Simulation summary

monoclinic As2Au3Lu (space group C2/m, #12) by WC → mean density of states in a window of roughly ±0.4 eV centred on EF 0.226 states/eV per atom
Lu9ZnGa2 (space group Cmmm) by PBEsol → mean density of states in a window of roughly ±0.4 eV centred on EF 1.002 states/eV per atom, shear modulus (VRH average) 37.38 GPa, isotropic Young's modulus in the Voigt–Reuss–Hill (VRH) scheme 91.78 GPa, ν (Hill average) 0.228, longitudinal sound velocity vl (polycrystalline) 3.222 km s⁻¹, speed of sound (shear waves, polycrystal) 1.913 km s⁻¹
trigonal Bi2P2ScTi3 (space group P-3m1, #164), 2% unlike-species pairs, P3m1 ordering by HSE06 (remark: doubtful: a label or description may not fit the structure that was computed) → mean density of states in a window of roughly ±0.4 eV centred on EF 0.420 states/eV per atom
orthorhombic AlFeMn14 (space group Amm2, #38) by PBEsol (remark: doubtful) → mean density of states in a window of roughly ±0.4 eV centred on EF 1.359 states/eV per atom, spin polarization near EF 0.89 %, maximum spin magnetic moment on a single atom 0.776 Bohr magnetons
monoclinic OSc4Zr (space group C2/c, #15), uniaxial strain ε = +1.5% along [100] by PBEsol → mean density of states in a window of roughly ±0.4 eV centred on EF 1.148 states/eV per atom, elastic strain energy 1.599 meV per atom, σ_uniaxial (tensile > 0) 1.815 GPa
tetragonal GaMoNb4 (space group P4/mcc, #124) by r²SCAN → mean density of states in a window of roughly ±0.4 eV centred on EF 1.008 states/eV per atom
orthorhombic CoFe14Mn (space group Cmmm, #65), uniaxial strain ε = -0.5% along [100] by PBEsol → mean density of states in a window of roughly ±0.4 eV centred on EF 0.988 states/eV per atom, spin polarization near EF 31.21 %, maximum spin magnetic moment on a single atom 2.290 Bohr magnetons, elastic strain energy 0.197 meV per atom, σ_uniaxial (tensile > 0) -1.052 GPa
PdHgIn4 (space group Fd-3m) by PBEsol → mean density of states in a window of roughly ±0.4 eV centred on EF 0.359 states/eV per atom, energy difference ΔE with respect to the P4/mmm ordered configuration 1.530 meV per atom